Computed values

Within r2SCAN+rVV10, an unsupported (001) nanosheet comprising 6 cationic layers of m-Hf0.5Zr0.5O2 (P21/c) (3 H2O adsorbed on each side of the slab per 27 Å² cell, alternating Hf and Zr cation planes) (remark: not checked against measurements; some molecules are loosely bound and turn easily; sensitive to the arrangement of H) is found to have an average bond distance in metal layer 1 counting from the face with the higher vacuum energy of 2.145 angstrom, an average bond distance in metal layer 2 counting from the face with the higher vacuum energy of 2.135 angstrom, an average bond distance in metal layer 3 counting from the face with the higher vacuum energy of 2.134 angstrom, an average bond distance in metal layer 4 counting from the face with the higher vacuum energy of 2.134 angstrom, an average bond distance in metal layer 5 counting from the face with the higher vacuum energy of 2.135 angstrom and an average bond distance in metal layer 6 counting from the face with the higher vacuum energy of 2.132 angstrom.